TPSS gives In2AlAsSb2 in F222 (-1.5% biaxial strain in the (001) plane) a volume of 24.2 Å³/atom.
MACE-MPA-0 (machine-learned potential) predicts that BaTl2 in P63/mmc (+1.5% (0001) biaxial strain) has a volume of 35.9 Å³/atom.
MACE-MPA-0 (machine-learned potential) gives GdZn3 in Pmmm (remark: not the ground state) a volume of 20.0 Å³/atom.
DFT (LDA) gives IrPt3Si4 in Pm (-2.4% biaxial strain in the (010) plane) a density of states within about 0.2 eV of the Fermi level of 0.220 states/eV per atom.